First-principles data

[hybrid DFT (HSE06)] Ca₃SiO (space group C222₁): energy of formation = -1.48 eV per atom
[DFT (r2SCAN)] ThBiSb (space group Pnma): energy of formation = -0.78 eV per atom
[DFT (r2SCAN)] ordered K₀.₅Na₀.₅NO₂ (space group Pmm2): energy of formation = -0.93 eV per atom
[DFT (r2SCAN)] CaMgMo₂O₈ (space group P3̄m1): energy of formation = -2.56 eV per atom
[DFT (r2SCAN)] RbLiZnO2 (space group I-4m2): energy of formation = -1.68 eV per atom
[DFT (r2SCAN)] K2Mg2BiSb2 (space group P4/nmm): energy of formation = -0.57 eV per atom
[optB86b-vdW] Cd5Te4I2 (space group Cm): energy of formation = -0.39 eV per atom
[DFT (r2SCAN)] TiRh5Ir4 (space group C2/m): energy of formation = -0.31 eV per atom